Calculated properties

Task: estimate the result of a mean-field microkinetic model on optB88-vdW//rev-vdW-DF2 (worse than guessing on published processes) for thermal ALD of Cu on Cu(111) with [Cu(iPr-amd)]2 as precursor and O$_2$ as co-reactant (doses: 10 Pa for 2 s then 100 Pa for 10 s, with 5 s purges, iPr-amd: N,N'-diisopropylacetamidinate) (remark: this model missed its lab check; the growth of metal is probably false, as such processes give oxides; the precursor already loosens a ligand as it lands; the model has no sink for the precursor's carbon, so any that stays limits growth; saturation is unsure, as dense layers rebuild the surface; unlimited, CVD-like growth from an endless supply of gas).
Answer: net Cu growth per cycle at 300 °C 5400 atoms/nm²